[r²SCAN] MgSiAsP (I212121): density = 2.98 g/cm³, energy above competing phases = 5 meV/atom, cohesive energy = 3.63 eV/atom
[PBEsol] Ti2Hf (P6/mmm): bulk modulus = 118 GPa
[r²SCAN] Ag2HgGeTeSe3 (P1), (100) surface: surface energy = 0.22 J/m2
[r²SCAN] ZnSr3Na3 (Imm2): volume = 40.8 Å³/atom
[Meep, on r²SCAN] GaRa3 (P63/m): wire-grid extinction ratio at 365 nm = 17.2 dB, wire-grid transmittance at 365 nm = 62 %
[Eliashberg theory (on r²SCAN's linear response, with PBEsol's spin-orbit correction)] ZrTaC2 (R-3m): Sommerfeld coefficient γ in r2SCAN, with any correction for spin-orbit coupling = 4.09 mJ/(mol K²), superconducting temperature by anisotropic Eliashberg theory in r2SCAN, with any correction for spin-orbit coupling = 4.6 K, electron-phonon coupling λ = 0.592, superconducting temperature by isotropic Eliashberg theory in r2SCAN, with any correction for spin-orbit coupling = 4.4 K, spread of the superconducting gap over the Fermi surface in r2SCAN, with any correction for spin-orbit coupling = 30 %, London penetration depth without defects in r2SCAN, with any correction for spin-orbit coupling = 40 nm
[r²SCAN+rVV10] wurtzite InP (P63mc): density = 4.75 g/cm³, energy above competing phases = -247 meV/atom, cohesive energy = 3.44 eV/atom; vs lab value: InP (F-43m): density = 4.79 g/cm³ (300 K), cohesive energy = 3.48 eV per atom
[r²SCAN] Ta3LuO9 (P21/m): density = 9.07 g/cm³, energy above competing phases = 5 meV/atom, cohesive energy = 7.42 eV/atom
[HSE06] ZnBeTe2 (P-4m2): computed least direct gap = 2.79 eV, computed band gap with spin-orbit coupling = 2.22 eV
[G₀W₀@r²SCAN (with r²SCAN's spin-orbit coupling added)] Sr5As3O12F apatite: computed least direct gap by G0W0 with spin-orbit coupling = 7.40 eV, computed excess of the least direct gap over the band gap by G0W0 with spin-orbit coupling = 0.04 eV
[r²SCAN+DMFT at 600 K with J = 1.1 eV and a fixed double counting, paramagnetic, with an assumed rate for phonons] Ni4CoLa (Cmmm), j: 1.1, double counting: fixed, bands: r2scan, kelvin: 600: paramagnet's resistivity at 600 K by DMFT = 72.4 μΩ cm
[r²SCANh] chalcopyrite-type zinc germanium diphosphide: computed band gap = 1.92 eV; vs lab value: band gap = 2.2 eV (chalcopyrite, 0 K, direct)